Computed values

We ran hybrid DFT (HSE06) on L12 USn$_3$ (remark: not the ground state; doubtful) and found that its magnetization M is 0.62 μ_B/atom.
We ran DFT (r2SCAN) on W incorporated on the Zn sublattice (W$_{\mathrm{Zn}}$) in cubic spinel zinc gallate (1 of 4 replaced) and found that its lattice parameter a is 8.428 Å, its mean dopant–neighbour distance over the 4 closest atoms is 2.040 Å and its relative variation of the volume per atom is 3.611 %.
We ran PET-OMat-S (machine-learned potential) on a (110)-oriented Hf$_4$NiGe$_4$ surface in C2/m (3.5 Å thin film) and found that its γ$_{surf}$ is 1.89 J/m².
When Zr incorporated on the La sublattice (Zr$_{\mathrm{La}}$) in BaLaAlS$_4$ in P2$_1$/m (1 of 4 replaced) is calculated with WC (remark: doubtful: the moment doesn't fit the electron count, so bands are partly filled on this k-mesh), the total magnetic moment per cell is 0.556 Bohr magnetons and the maximum local spin moment is 0.310 Bohr magnetons.
We ran rev-vdW-DF2 on a (110)-oriented VPt$_4$Pd$_2$ surface in C2/m (7.0 Å thin film) and found that its N(E) within ~0.2 eV of E$_F$ is 0.669 states/eV per atom.
We ran HISS on a (11-20)-oriented NbAu$_2$ surface in P6/mmm (6.9 Å thin film) and found that its N(E) within ~0.2 eV of E$_F$ is 0.608 states/eV per atom.
We ran DFT (r2SCAN) on Zn incorporated on the Mg sublattice (Zn$_{\mathrm{Mg}}$) in MgScCo$_4$B$_4$ in P4/mmm (1 of 4 replaced) and found that its lattice parameter a is 3.456 Å, its unit-cell parameter c is 8.202 Å, its mean dopant–neighbour distance over the 16 closest atoms is 2.633 Å and its relative variation of the volume per atom is -0.720 %.
When Ag$_3$Ge in P6$_3$/mmc is calculated with DFT (PBEsol), the cell volume per atom is 16.8 Å3/atom.
When AgNiSO$_4$F in P-1 is calculated with hybrid DFT (HSE06) (remark: doubtful), the calculated widest gap in the density of states around E$_F$ is 4.795 eV, the calculated E$_{gap}$ (HOMO-LUMO) is 4.795 eV and the maximum local spin moment is 1.780 Bohr magnetons.
We ran DFT (r2SCAN) on Be incorporated on the Ni sublattice (Be$_{\mathrm{Ni}}$) (site 1 of 2) in SrNi$_4$O$_8$ in R-3m (1 of 8 replaced) (remark: doubtful: it includes the strain energy of another functional's geometry) and found that its substitution energy E$_{sub}$ is -2.58 eV.
We ran DFT (PBEsol) on a (100)-oriented Zr$_2$PtSi$_2$Ge surface in Pmn2$_1$ (8.1 Å thin film) and found that its workfunction is 4.21 eV.
We ran OFR2 on MgCuMn$_3$O$_8$ in C2/m and found that its N(E) within ~0.4 eV of E$_F$ is 0.386 states/eV per atom, its spin polarization around the Fermi energy is -7.48 % and its maximum local spin moment is 2.578 Bohr magnetons.
We ran LAK on Cd incorporated on the Ti sublattice (Cd$_{\mathrm{Ti}}$) in hexagonal titanium diboride (1 of 8 replaced) and found that its N(E) within ~0.4 eV of E$_F$ is 0.167 states/eV per atom.
We ran r2SCAN+SOC on Mg incorporated on the In sublattice (Mg$_{\mathrm{In}}$) (next to 4 Ag and 6 Au) in Au$_3$Ag$_2$In$_3$ in C2/m (1 of 9 replaced) and found that its N(E) within ~0.4 eV of E$_F$ is 0.284 states/eV per atom.
We ran DFT (r2SCAN) on a neutral Mn vacancy defect (Vac$_{\mathrm{Mn}}$) in Y$_3$Mn$_2$Ge$_7$ in P2/m (24-atom host supercell) and found that its average outward displacement of the defect's nearest neighbors is -0.222 Å and its largest atomic shift in the host crystal is 0.266 Å.
We ran DFT (PBEsol) on RePtFe$_2$ in C2/m (remark: not the ground state) and found that its formation energy is -0.04 eV per atom.